Computed values

PET-OMat-S (machine-learned potential) run on Sr2Ni4GaGe (P21/m) finished: atomic volume = 19.5 Å³ per atom
r2SCAN+D4+SOC run on Mg2InBi(100) slab (Pmmn), slab thickness = 8.0 Å finished: surface energy σ = 0.36 J/m²
DFT-PBEsol run on Pt2AuZn3(110) slab (P4/mmm), slab thickness = 4.0 Å finished: surface energy σ = 1.59 J/m²
HISS run on Au3Ag (I4/mmm), Au-site In (site 1 of 2), 1/24 substitution finished: DOS near EF (about ±0.4 eV) = 0.227 states/eV per atom